Computed values

formula	case	theory	remark	ionization energy shift with respect to the bare film (referenced to the bulk band edge, average of both faces) [eV]
free-standing (100) slab of polar orthorhombic (Pca21) Hf0.5Zr0.5O2 with 6 cation layers	polar axis along c, alternating Hf and Zr planes, 1 H2O adsorbed per 26 Å² surface cell on each side	HSE06 on r2SCAN+rVV10 geometries	not checked against measurements; the bare film is only metastable; sensitive to the arrangement of H	-0.69
unsupported 3-cation-layer HfO2 (101) slab cleaved from the tetragonal P42/nmc phase	Miller indices referred to a 3.6 × 3.6 × 5.2 Å cell, 4 H2O adsorbed per 45 Å² surface cell on each side	r2SCAN+rVV10	not checked against measurements; the bare film is only metastable; it may have no barrier to the lower form; sensitive to the arrangement of H; only metastable	-1.96